BeCu2GeTe3Se (P1) | r²SCAN+D3(BJ) | mixing enthalpy with respect to I-4 BeCu2GeTe4 and I-4 BeCu2GeSe4: 12.39 meV per atom